According to DFT (r2SCAN), Y2Cd (P6_3/mmc) has a shear modulus of 30 GPa and a Young's modulus of 77 GPa.